DFT results

Crystal	Space group	System	Functional	Computed E_g [eV]
(11-20) hexagonal TaNb3C2N2 surface	P-6m2	7.5 Å slab	optB88-vdW	0.00
(100) tetragonal GdMn2Si2 surface	I4/mmm	3.9 Å slab	PBEsol+SOC	0.00